First-principles data

Within HSE06, an N vacancy with added F near the interface of Al2O3 on Al0.25Ga0.75N(0001) (4.0 Å into the Al0.25Ga0.75N from interface 1, the Ga face, (0001), of Al0.25Ga0.75N against Al2O3) (remark: one site in one model; not checked against measurements) is found to have a fluorine binding energy relative to the interstitial 5.1 Å inside Al0.25Ga0.75N, with the Fermi level at the valence band maximum of Al0.25Ga0.75N (positive if bound) of 7.50 eV, an E_b (positive = bound) vs. F_i at 5.1 Å depth in Al0.25Ga0.75N, E_F = (E_V + E_C)/2 of Al0.25Ga0.75N of 5.00 eV and a F binding energy, interstitial reference 5.1 Å into the Al0.25Ga0.75N (positive = bound), n-type limit with E_F at the Al0.25Ga0.75N CBM of 3.18 eV.